SnGe2SiSe8 (P2)
functional: hybrid DFT (HSE06)
lattice constant a: 6.030 Å
b-axis lattice constant: 9.657 Å
c lattice constant: 6.046 Å
crystal density: 4.357 g/cc
avg. NN distance r_NN: 2.344 Å
β (conventional cell): 90.08 °

NiFe2As(100) (I-4), 9.1 Å thick layer
functional: optB88-vdW
remark: doubtful: it includes the strain energy of another functional's geometry
surface energy γ: 1.54 J/m²

In5AlSb6 (P-4m2), neutral In vacancy (site 1 of 3), 24-atom cell
functional: hybrid DFT (HSE06)
theoretical largest E_g near the Fermi energy: 0.430 eV
theoretical HOMO-LUMO energy gap ΔE_HL: 0.000 eV

yttrium indium oxide (YInO3) (P63cm), Pt_In defect, 1-in-6 replacement
functional: r2SCAN+rVV10
total magnetic moment per cell: 1 μB
max. atomic spin moment m_s: 0.388 μB

Sn2ZrS2Se4 (Cm)
functional: PET-MAD-S 1.6+D3(BJ) (machine-learned potential)
volume: 25.1 A^3/atom

Ti5Hf2N7 (R-3m), Pb_Ti defect (site 3 of 3), 20% Pb-doped
functional: TM
electronic DOS in a window of about ±0.4 eV centered on the Fermi energy: 0.293 states/eV per atom

ZnPt2Ge2(0001) (P-3m1), 10.3 Å thick layer
functional: DFT (LDA)
theoretical energy gap: 0.00 eV

MoW3Nb (Fmm2)
functional: r2SCAN+SOC
electronic DOS in a window of about ±0.2 eV centered on the Fermi energy: 0.404 states/eV per atom

Hf2Ti2GeSi7 (C2)
functional: DFT (r2SCAN)
lattice constant a: 8.728 Å
b-axis lattice constant: 8.498 Å
c lattice constant: 4.940 Å

ZnMgO2(100) (P4/nmm), 7.5 Å thick layer
functional: hybrid DFT (HSE06)
surface energy γ: 1.99 J/m²

Cu2P(111) (Fm-3m), 12.5 Å thick layer
functional: BLYP
workfunction: 4.39 eV

AlTi2C MAX phase (P63/mmc), Ru_Ti defect, 1-in-16 replacement
functional: DFT-PBEsol
substitutional energy: 1.19 eV

FeNbGe(010) (Pnma), 7.6 Å thick layer
functional: DFT (r2SCAN)
workfunction: 4.45 eV

Ge5Si(001) (C2/m), 10.2-Å-thick slab passivated with hydrogen
functional: DFT-PBEsol
surface energy referenced to the bulk and molecular H2: 0.491 J/m²

Mg3Au2In2Ge2 (Cm)
functional: hybrid DFT (HSE06)
ΔH_f: -0.21 eV/atom

GaPt2Ti3 (P4/mmm), Va_Pt× defect, 24-atom host supercell, chemical potentials taken from the elemental phases
functional: DFT-PBEsol
formation enthalpy: 3.37 eV